Calculated properties

PBEsol run on Cr3CN2 (space group P-3m1, No. 164) finished: mean atomic volume = 8 Å³ per atom
revPBE run on PbHgSTe (space group P4/mmm, No. 123) finished: density of states within about 0.2 eV of the Fermi energy = 0.330 states/eV per atom, average v_F = 6.639 10⁵ m/s
PBEsol run on NbTa3Si4 (space group Pmmm, No. 47) finished: ΔE_f = -0.3 eV atom⁻¹
SevenNet-l3i5 (machine-learned potential) run on Ga4P2AsSb (space group Pmm2, No. 25) finished: shear modulus (VRH average) = 32.34 GPa, Hill-averaged Young's modulus = 82.52 GPa
r2SCAN run on Hf2ZrTi2O10 (space group R3m) finished: m_e* = 1.72 m_0
PBE run on HfTeO4 (space group Cmmm, No. 65) finished: shear modulus (VRH average) = 73.36 GPa, Hill-averaged Young's modulus = 192.8 GPa, Poisson's ratio from the Hill-averaged bulk and shear moduli = 0.314, longitudinal acoustic velocity (polycrystalline average) = 6.010 km s⁻¹, aggregate shear-wave velocity V_S = 3.131 km s⁻¹
PBE+D3(BJ) run on 1T-VTe2 (space group P-3m1), +1% uniaxial strain along [0001] finished: calculated energy band gap = 0.0 eV
PBEsol run on CoCu (space group P-6m2, No. 187), ε_biax = -1.6% in the (11-20) plane finished: unit-cell edge length a = 2.440 Å, lattice parameter c = 4.103 Å, calculated density = 9.466 g/cc, mean NN distance = 2.440 Å, shortest bond length from Cu to its first coordination sphere = 2.440 Å, largest Cu–ligand distance in the first coordination shell = 2.506 Å